Calculated properties

With r2SCAN, we obtain for a trigonal Co₂Rh₃(0001) slab (P3̄m1) a work function of 5.04 eV. With r2SCAN, we obtain for a tetragonal TaFeC(110) slab (P4/mmm) a work function of 4.38 eV.